Computed values

Ti (space group P63/mmc), P trapped at a vacancy, P next to 12 Ti, including the vacancy's formation, P taken from PH3 with release of H2
functional: DFT (r2SCAN)
remark: not checked against measurements
solution energy without ZPE correction: -1.79 eV
ZPE-corrected solution energy: -1.99 eV

molybdenum monocarbide (space group P-6m2, #187), point defect Ir_C
functional: DFT (r2SCAN)
remark: not checked against measurements; may not be converged with the cell's size
solution energy of Ir relative to bulk Ir and diamond: 6.80 eV

amorphous TiSi2O6, one CO2 molecule, at one cell's lowest site, centred 2.62 Å from the nearest atom of the undisturbed glass, closest contact O to Ti 2.28 Å
functional: PBE0-D3(BJ) on r²SCAN+rVV10 geometries
remark: not checked against measurements; a learned potential made the glass; bonds of the glass change; for the intact gas, which may also react with the glass; counted from a lower form of the glass
binding energy of the dissolved species in the host (free gas as zero, negative if bound): -0.18 eV

single interstitial In atom in a-HfO2, charge state q = +2, electron chemical potential at midgap, average over the cells' most stable sites
functional: HSE06 on r²SCAN geometries
remark: not checked against measurements; a learned potential made the glass; charge or spin leaves the guest in some cells; the glass settled further in some cells
E_sol (ref. free In atom): -1.11 eV

titanium diboride (space group P6/mmm, #191), point defect Be_i
functional: optB86b-vdW on r²SCAN geometries
remark: not checked against measurements; may not be converged with the cell's size; it pushes an atom of B off its site
Be defect formation energy (reference: elemental bulk Be): 5.94 eV

zirconium disilicide (space group Cmcm, #63), point defect Nb_Zr, chemical potentials bounded by the elemental phases or spontaneous vacancy formation, competing compounds not considered
functional: optB86b-vdW on r²SCAN geometries
remark: not checked against measurements
heat of solution of bulk niobium at the Zr-rich limit: 1.01 eV
heat of solution of bulk niobium at the Si-rich limit: -1.00 eV

vanadium(III) nitride (space group P-6m2, #187), point defect K_V
functional: PBEsol on r²SCAN geometries
remark: not checked against measurements; a structure wasn't relaxed in its final electronic state
defect formation energy of dissolved K, chemical potentials fixed by bulk K and bulk V: 9.98 eV

moly disilicide (space group I4/mmm, #139), hydrogen trapped by the molybdenum vacancy, H coordinated by 1 Si, vacancy formation energy included, H referenced to H2 gas and removed Mo to elemental Mo
functional: RPBE on rescaled r²SCAN geometries
remark: not checked against measurements; vacancy energies converge slowly with the cell's size in this crystal
solution energy without ZPE correction: 4.32 eV
impurity solution energy after r2SCAN zero-point correction: 4.37 eV

Al3Ni2 (space group P-3m1, #164), point defect Hf_Al, energetically preferred site among the inequivalent ones
functional: PBEsol on r²SCAN geometries
remark: not checked against measurements
defect formation energy of dissolved Hf, chemical potentials fixed by bulk Hf and bulk Al: 1.00 eV

interstitial Mo in a-SiCN:H with 21 at.% H, charge state q = +1, electron chemical potential at midgap, average over the cells' most stable sites
functional: PBEsol on r²SCAN geometries
remark: not checked against measurements; the glass is a bond-switching model; the guest binds to a flaw of the glass in some cells; the glass settled further in some cells; this method may prefer other sites
formation energy in the Mo-rich limit (bulk Mo reference): 1.93 eV
E_sol (ref. free Mo atom): -5.19 eV

titanium monosilicide (space group Pnma, #62), sulfur trapped by the titanium vacancy, S with 1 Si and 4 Ti neighbours, host Si off its lattice sites, vacancy formation included, μ_S from S2 gas, μ_Ti from elemental Ti
functional: r²SCAN+rVV10 on rescaled r²SCAN geometries
remark: not checked against measurements
solution energy without ZPE correction: 2.64 eV
impurity solution energy after r2SCAN zero-point correction: 2.67 eV

iridium monosilicide (space group Pnma, #62), point defect Ti_Si, chemical potentials bounded by the elemental phases or spontaneous vacancy formation, competing compounds not considered
functional: PBEsol on r²SCAN geometries
remark: not checked against measurements
heat of solution of bulk titanium at the Ir-rich limit: -0.78 eV
heat of solution of bulk titanium at the Si-rich limit: 0.67 eV

titanium trialuminide (space group I4/mmm, #139), vanadium replacing titanium, chemical potentials bounded by the elemental phases or spontaneous vacancy formation, competing compounds not considered
functional: RPBE on r²SCAN geometries
remark: not checked against measurements
heat of solution of bulk vanadium at the Ti-rich limit: 0.47 eV
heat of solution of bulk vanadium at the Al-rich limit: -1.08 eV

hafnium(III) nitride (space group Fm-3m, #225), point defect Ir_i
functional: DFT (r2SCAN)
remark: not checked against measurements; it pushes an atom of N off its site
Ir defect formation energy (reference: elemental bulk Ir): 8.84 eV

a-LaAlO3, one H2O molecule, guest in the most stable position of one cell, its centre 2.28 Å from the nearest atom of the empty glass, nearest guest–host pair H–O at 1.51 Å
functional: rev-vdW-DF2 on r²SCAN+rVV10 geometries
remark: not checked against measurements; a learned potential made the glass; for the intact gas, which may also react with the glass; a structure isn't fully relaxed
binding energy of the dissolved species in the host (free gas as zero, negative if bound): -1.00 eV

Ti2N (space group P42/mnm), S trapped at a vacancy of N, S next to 6 Ti, including the vacancy's formation, S taken from S2 gas, removed N referred to the pure element
functional: PBEsol on rescaled r²SCAN geometries
remark: not checked against measurements
solution energy without ZPE correction: 1.67 eV
impurity solution energy after r2SCAN zero-point correction: 1.73 eV

amorphous Y2Si2O7, one Ar atom, at one cell's lowest site, centred 2.44 Å from the nearest atom of the undisturbed glass, closest contact Ar to O 2.68 Å
functional: rev-vdW-DF2 on r²SCAN+rVV10 geometries
remark: not checked against measurements; a learned potential made the glass
binding energy of the dissolved species in the host (free gas as zero, negative if bound): 0.70 eV

Ti$_{5}$Si$_{3}$ (space group P6$_{3}$/mcm), Ti-site K, the lowest of the inequivalent sites
functional: RPBE on r²SCAN geometries
remark: not checked against measurements
defect formation energy of dissolved K, chemical potentials fixed by bulk K and bulk Ti: 5.25 eV

cobalt disilicide (space group Fm-3m, #225), point defect Cd_Si
functional: DFT (r2SCAN)
remark: not checked against measurements
defect formation energy of dissolved Cd, chemical potentials fixed by bulk Cd and bulk Si: 2.72 eV

TaSi2 (space group P6222), O trapped at a vacancy of Ta, O next to 3 Si, including the vacancy's formation, O taken from O2 gas, removed Ta referred to the pure element
functional: r²SCAN+rVV10 on rescaled r²SCAN geometries
remark: not checked against measurements
solution energy without ZPE correction: 1.48 eV
impurity solution energy after r2SCAN zero-point correction: 1.51 eV

tantalum(III) nitride (space group P-62m, #189), point defect In_N, chemical potentials bounded by the elemental phases or spontaneous vacancy formation, competing compounds not considered
functional: optB86b-vdW on r²SCAN geometries
remark: not checked against measurements; may not be converged with the cell's size
heat of solution of bulk indium at the Ta-rich limit: 9.01 eV
heat of solution of bulk indium at the N-rich limit: 11.69 eV

AlMo3 (space group Pm-3n, #223), point defect Cd_Mo
functional: RPBE on r²SCAN geometries
remark: not checked against measurements
defect formation energy of dissolved Cd, chemical potentials fixed by bulk Cd and bulk Mo: 2.63 eV

dinickel silicide (space group Pnma, #62), point defect In_Si
functional: RPBE on r²SCAN geometries
remark: not checked against measurements
defect formation energy of dissolved In, chemical potentials fixed by bulk In and bulk Si: 1.84 eV

zirconium(IV) carbide (space group Fm-3m, #225), fluorine trapped by the zirconium vacancy, F in a Zr vacancy surrounded by 5 Zr and 2 C, C host atoms displaced from ideal sites, vacancy creation included, F supplied from F2 gas, removed Zr to pure Zr
functional: PBEsol on rescaled r²SCAN geometries
remark: not checked against measurements
solution energy without ZPE correction: 2.82 eV
impurity solution energy after r2SCAN zero-point correction: 2.84 eV